formula & system & theory & remark & transition level above valence band of ZnO (+2/+1) [eV] & transition level above valence band of ZnO (+1/0) [eV] \\
\hline
near-interfacial O vacancy in the am-Al$_2$O$_3$/ZnO(11$\bar{2}$0) heterostructure & 0.5 Å into the ZnO from interface 1 & HSE06 hybrid DFT & one site in one model; a metastable level; this method missed its lab check & 2.32 & 1.93 \\